Simulation summary

optB88-vdW gives rhombohedral FeVF6 in R-3 ((0001) in-plane biaxial strain of +2%, no out-of-plane cell relaxation) a total magnetic moment per atom of 0.4 μB per atom. DFT-r2SCAN predicts that monoclinic NiC2N2SeS in Cm (uniaxial [010] strain of +1.5%) has a total magnetic moment per atom of 0.3 μB per atom. OFR2 gives WCrSi2C4 in P3m1 a total magnetic moment per atom of 0.3 μB per atom. DFT-HSE06 gives tetragonal PtCu2Fe in P4/mmm a total magnetic moment per atom of 1.0 μB per atom. HSE12s gives SrVP2O8 in C2/m a total magnetic moment per atom of 0.1 μB per atom. DFT-r2SCAN predicts that Ba2CaRuO6 in I4/m (remark: not the ground state; doubtful) has a total magnetic moment per atom of 0.2 μB per atom. Experiment gives RhMnSb (F-43m) a saturation moment per atom of 1.21 μB (C1_b half-Heusler). DFT-r2SCAN gives C1b RhMnSb a total magnetic moment per atom of 1.2 μB per atom. DFT (LDA) gives tetragonal Co5Cr in P4/mmm a total magnetic moment per atom of 1.0 μB per atom. DFT-HSE06 gives rhombohedral Mn2Sr2BaO8 in R3m a total magnetic moment per atom of 0.3 μB per atom. DFT-r2SCAN predicts that cubic dicobalt silicide in Fm-3m (remark: doubtful) has a total magnetic moment per atom of 0.1 μB per atom. r²SCAN+rVV10 gives TiNb2Mn3 in P4/mmm (-0.5% uniaxial strain along [100]) a total magnetic moment per atom of 0.1 μB per atom. DFT-HSE06 gives orthorhombic WVO5 in Amm2 a total magnetic moment per atom of 0.1 μB per atom.